Simulation summary

At the LAK on r²SCAN geometries level, an H atom (neighbours Zn at 1.67 Å (which has 3 O), Ga at 1.78 Å (4 O); nearest O at 2.37 and 2.56 Å) at an O vacancy holding one H (charge -1; as H on metal; the missing O was bonded to 2 Ga and 1 Zn; nearest metals Ga at 1.4 Å, Ga at 1.8 Å, Zn at 2.8 Å, Ga at 3.2 Å and Ga at 3.3 Å) in amorphous Ga-Zn oxide (Ga:Zn = 5:1) (remark: such values missed their lab check, which had only other elements; a learned potential made the glass; metals trap two of the electrons; the sign means little, as η is near 1) shows a quadrupolar coupling C_Q(²H) of 0.042 MHz and a η (EFG) of 0.97.
At the r²SCAN-D4//ωB97X-D3(BJ) level, the abstraction reaction MoO₂F₂ + SiCl₃ → MoO₂F + SiCl₃F in the gas phase (remark: the same calculation in ωB97M-V missed its lab check on activation energies) shows a H(TS) − H(separated reactants) at 298 K on the doublet (S = 1/2) surface of 2.2 kJ/mol.
At the r2SCAN meta-GGA level, a Ga atom (bonded to 4 O; to 5 O without the defect; 2.65 Å from the defect) at an O vacancy with one H 3.2 Å away (charge -1; as H on metal; the missing O was bonded to 3 In and 1 Ga; the metals nearest to the vacant site are Ga at 1.7 Å, In at 1.8 Å, In at 2.5 Å, Ga at 3.6 Å and Ga at 3.7 Å) in amorphous indium-gallium oxide (1:1 In:Ga) (remark: not checked against measurements; a learned potential made the glass; metals trap two of the electrons, and in HSE06 such forms are almost never as stable as charge +1; without the cell's charged background, about 0.2 eV higher per unit of positive charge; with the core hole its sign may differ) shows an initial-state chemical shift of the Ga 1s binding energy from its mean in the defect-free film of 0.24 eV and a ΔEB(Ga 1s, initial state) with respect to the same site in the defect-free cell of 0.28 eV.
At the r2SCAN meta-GGA level, an H atom (neighbours Zn at 1.67 Å (which has 3 O), Zn at 1.70 Å (3 O); nearest O at 2.47 and 2.49 Å) at an O vacancy holding one H (charge 0; as H on metal; the missing O was bonded to 2 Ga and 2 Zn; nearest metals Zn at 1.7 Å, Zn at 2.0 Å, Ga at 2.2 Å, Ga at 2.4 Å and Zn at 3.4 Å) in InGaZnO₄ in the amorphous phase (remark: not checked against measurements; a learned potential made the glass; this form is never the stable one in HSE06) shows a ¹H isotropic hyperfine coupling constant of 13.5 MHz, an A_min(¹H) (hyperfine principal value of smallest magnitude) of 12.1 MHz, a principal ¹H hyperfine coupling constant of intermediate magnitude of 12.9 MHz and a largest-magnitude principal value of the ¹H hyperfine tensor of 15.5 MHz.
At the r²SCAN+rVV10 level, the band of the torsion of CH3 bonded to N (4 modes per cell) at the reacting site after the step Hf(NEtMe)4 → Hf(NEtMe)3* + NEtMe* on pristine Ge(100) in the p(2×2) asymmetric-dimer structure (simulation cell of 1.3 nm²) (remark: the product may have lower forms) shows a lowest harmonic normal-mode frequency within the band of 304 cm^-1 and a harmonic vibrational frequency of the band's highest mode of 362 cm^-1.
According to PBEsol on HSE06 geometries, Ti on Hf's site next to interstitial N in monoclinic HfO2 (P21/c) (charge +2, spin 1/2, about C1 symmetry, nucleus: Ti with 7 O at 1.88 to 2.22 Å and 1 N at 2.59 Å, part of the defect, 2.59 Å from the atom with the most spin) has a site spin magnetisation (Voronoi-cell integration) of 0.013 electrons.
According to RPBE on r²SCAN geometries, diffusion of interstitial indium in tantalum monocarbide (Fm3̄m, No. 225) (remark: not checked against measurements) has a migration barrier in all three dimensions of 3.37 eV, a formation energy of the highest transition state for In migration, referenced to bulk In of 15.94 eV, an energy of the true interstitial relative to the lowest-energy configuration, in which it occupies a host site of 1.95 eV and a migration barrier for purely interstitial diffusion, without occupying a host lattice site of 1.42 eV.
According to harmonic transition-state theory on RPBE//rev-vdW-DF2, BH₃* dissociation into BH₂* + H* on the Rh(111) surface at an acac coverage of 1.9 nm⁻² (1.57 nm² cell, acac: acetylacetonate) has a log10 of the forward rate constant in s⁻¹ at 200 °C of 12.2, a log10 of the forward rate constant in s⁻¹ at 300 °C of 12.4, a log10 of the forward rate constant in s⁻¹ at 400 °C of 12.6 and a log₁₀(k_−1/s⁻¹), reverse step, per site with θ = 1 for each reacting adsorbate, T = 300 °C of 10.8.
According to r²SCAN-D4//ωB97X-D3(BJ), electron-impact ion-pair formation from the gas-phase ScCl₃–pyridine adduct, giving ScCl₃⁻ and the pyridine radical cation with the electron scattered (py: pyridine) (remark: not checked against measurements) has a thermochemical reaction threshold ΔE(0 K) of 8.70 eV.
At the HSE06 hybrid DFT level, Mn on Ge's site in rutile GeO2 (P42/mnm) (charge -1, spin 2, about D2h symmetry, nucleus: Ge with 6 O at 1.87 to 1.93 Å, 3.41 Å from the atom with the most spin, mean of 4 alike) (remark: the isotropic part lacks core polarization) shows an isotropic component of the germanium-73 hyperfine tensor of -1.11 MHz and an anisotropic ⁷³Ge hyperfine coupling constant b (A∥ = a + 2b) of -0.09 MHz.
According to r2SCAN meta-GGA, F substituting for N at an a-type threading edge dislocation (TED) in gallium(III) nitride (P6₃mc, No. 186) (Burgers vector 1/3⟨11-20⟩, line along [0001], glide plane (1-100), core structure: 8 ring, one defect per 10.4 Å of line) (remark: this method missed its lab check in Si; the clean core has a lower form, which was corrected for; the core shifts or is rebuilt, so it depends on the defects' spacing) has a segregation energy from the bulk (charge state +2) to the dislocation core (charge state 0), Fermi level at mid-gap, sign chosen so that positive means attraction of 2.66 eV, a segregation energy to the dislocation for charge state +2, sign chosen so that positive means attraction of 1.96 eV, a segregation energy to the dislocation for charge state +1, sign chosen so that positive means attraction of 3.52 eV and a segregation energy to the dislocation for charge state 0, sign chosen so that positive means attraction of 4.49 eV.
At the HSE06-D3(BJ) on r²SCAN+rVV10 geometries level, a bilayer of BiTeBr (Te-Bi-Br from the bottom) in AbC BcA stacking (stacking written from the bottom layer up, anion sites capitalized) (remark: not checked against measurements) shows an electrostatic potential offset between vacuum plateaus (top minus bottom) of -1701.0 mV.
At the PBEsol on rescaled r²SCAN geometries level, a free-standing 0.62 nm thick (110) film of CoSi (P213) (12 atomic layers, both faces Si-terminated and cut 0.58 Å above the next Co/Si layer, with 3.7 Cl atoms/nm² adsorbed in an ordered layer on the top face, 300 K, current along [001]) (remark: not checked against measurements; functionals differ widely on its moments) shows a ballistic conductance per unit width at E − EF = -0.2 eV of 2.57 G₀/nm, a ballistic conductance per unit width at E − EF = -0.1 eV of 2.44 G₀/nm, a ballistic conductance per unit width at E − EF = +0.1 eV of 3.01 G₀/nm and a ballistic conductance per unit width at E − EF = +0.2 eV of 2.74 G₀/nm.
According to DFT-LDA, Lu-doped monoclinic HfO₂ (P21/c) with Lu on 6.25% of cation sites and charge-compensating vacancies on 1.56% of O sites (-2% biaxial strain relative to the polar phase's (001) plane, lowest-energy orientation for this phase, one Hf₃₀Lu₂O₆₃ SQS cell) (remark: not checked against measurements) has a tr(ε^S)/3 (static, relative) of 16.4, a static ε^S33 in the film frame, long axis along the normal and twofold axis in the plane of 14.2, a mean high-frequency relative permittivity of 4.97, a minimum principal value of the static relative permittivity tensor at fixed strain of 13.9, an intermediate principal value of the clamped static dielectric tensor of 17.2 and a highest principal component of the static clamped-strain permittivity of 18.1.
According to r²SCAN+rVV10//rev-vdW-DF2, ligand release Al(N(CH₃)₂)(C₂H₅)* → Al(C₂H₅)* + N(CH₃)₂* on the Al-terminated D023 ZrAl₃(110) slab (remark: this method puts whole depositions too far uphill) has a ΔE_rxn (species adsorbed separately) of -0.17 eV.
According to RPBE//r²SCAN+rVV10, the removal of one surface atom as Au(g) on Au(100) + 17.8 H/nm² (adsorbed on the bare surface) (cell area 1.34 nm²) (remark: not checked against measurements; a rebuilt layer, which a real surface needn't reach; an upper bound) has a minimum removal energy over the sites sampled, any ligands coming from the surface of 2.42 eV.
At the transition-state theory with Eckart tunneling on ωB97M-V//ωB97X-D3(BJ) level, the vapor-phase conversion of Pt(CH₃)₂(CO)₂ into PtH(SiHCl₂)(CH₃)₂(CO)₂ via SiH₂Cl₂ oxidative addition (remark: this method missed its lab check on rates; may be far slower at low pressure) shows a log10 k_HPL at 100 °C (k in cm³/molecule/s) of -26.2, a log10 k_HPL at 200 °C (k in cm³/molecule/s) of -23.9, a log10 k_HPL at 300 °C (k in cm³/molecule/s) of -22.4 and a log10 k_HPL at 400 °C (k in cm³/molecule/s) of -21.3.
According to ωB97M-V//ωB97X-D3(BJ), the gas-phase dissociation YCl3(py)⁻ → YCl3⁻ + pyridine (py: pyridine) (remark: not checked against measurements) has a dissociation energy at 0 K of 1.62 eV.
At the r²SCAN+rVV10 level, the polar Pca2₁ phase of Hf₀.₅Zr₀.₅O₂ with 12.5 cat.% Sc and 6.25 cat.% Mo (no applied stress, one quasirandom Hf₁₃Zr₁₃Sc₄Mo₂O₆₄ supercell, single-domain homogeneous reversal, Pbcm-mediated, O crossing from one side of the cation planes to the other) (remark: this method missed its lab check; real films switch at far lower fields) shows an ideal coercive field from the steepest point of the switching energy profile, forward of 16.4 MV/cm and an intrinsic coercive field for backward switching, from the steepest slope of the energy path of 16.2 MV/cm.
At the ωB97X-D3(BJ) level, gaseous W(CO)5(PMe3)⁺ (doublet, cation of: pentacarbonyl(trimethylphosphine)tungsten) shows a highest integrated spin density on one carbonyl ligand (Hirshfeld partitioning) of 0.12 and a trimethylphosphine ligand spin population (Hirshfeld analysis) of 0.05.
According to r²SCAN+rVV10, γ-InSe in space group R3m with As on 3.12% of its Se sites, N(As) = 5.3×10²⁰ cm⁻³ (bulk layered crystal, periodic array of neutral dopants, site beside 3 In (in its layer's lower half, along z), at the undoped r2SCAN+rVV10 lattice, site symmetry 3m) (remark: not checked against measurements; another form is close in energy, and other methods may prefer it) has an average distance from As to its nearest neighbors of 2.595 angstrom, an As off-center displacement of 0.16 angstrom, a mean NN distance dNN of the replaced atom (undoped host) of 2.645 angstrom, an average linear lattice strain if the cell were allowed to relax of -0.132 %, a fractional change in the c lattice constant if the supercell were relaxed of -1.097 % and a relative linear expansion perpendicular to c expected on cell optimization of 0.350 %.
At the HSE06 on r²SCAN geometries level, a Zn atom (bonded to 3 O at 1.90 to 1.94 Å) in amorphous gallium-zinc oxide (2:1 Ga:Zn) (quenched structure 3, no defects) (remark: such values missed their lab check; a learned potential made the glass) shows a ⁶⁷Zn quadrupole coupling constant (C_Q) of 49.4 MHz.
According to harmonic transition-state theory on rev-vdW-DF2, the decomposition of SiH₂I₂* to SiH₂I* + I* over silicon-terminated Mo₃Si(110) with preadsorbed oxygen (17.0 atoms/nm²) (A = 1.35 nm²) (remark: this method missed its lab check on clean surfaces' barriers; the surface itself rearranges; the layer rearranges into a lower form than its reference; it may split as it lands; the layer has a lower arrangement that the search missed; counts from the reactant's rearranged layer; the top may be too high, as its layer is in a higher form than the reactant's; the search may have missed a lower arrangement of the layer; may include a further rebuilding of the surface; only an estimate, as no saddle converged) has a log10 of the forward rate constant in s⁻¹ at 200 °C of -1.3, a log10 of the forward rate constant in s⁻¹ at 300 °C of 1.2 and a log10 of the forward rate constant in s⁻¹ at 400 °C of 2.9.
According to DD-PBE0 on HSE06 geometries, a Ni(C) center in diamond (carbon) (charge 0, spin 1, about C3v symmetry, nucleus: C with 3 C at 1.51 Å and 1 Ni at 1.77 Å, 1.77 Å from the atom with the most spin) has an A_iso(¹³C) of -9.02 MHz, an anisotropic ¹³C HFC A_aniso (A∥ = A_iso + 2A_aniso) of -1.66 MHz and a site spin magnetisation (Voronoi-cell integration) of -0.028 electrons.